Task: estimate the DFT (r2SCAN) result for MgZn4Se5 in I-4m2 ((001) plane strained biaxially by -4.5%).
Answer: lowest optical phonon frequency at Γ (imaginary shown as negative) 44.64 1/cm, ⟨ε_∞⟩ 5.937, long-wavelength index of refraction (isotropic average) 2.437 and birefringence (n_e − n_o) 0.040